Computed values

Compound, Symmetry, System, Functional, Remark, ¹³C Fermi contact term a [MHz], Anisotropic ¹³C HFC A_aniso (A∥ = A_iso + 2A_aniso) [MHz]
4H-SiC, P63mc, "vanadium (V, which isn't a vacancy) on Si's site next to a vacancy of C, 4H polytype, charge +2, spin 1/2, on the hexagonal site of C and the quasi-cubic site of Si, about Cs symmetry, nucleus: C with 4 Si at 1.86 to 1.97 Å, 2.85 Å from the atom with the most spin", r2SCAN on HSE06 geometries, in a test radical the isotropic part was over 25% off the all-electron value, 17.0, 3.31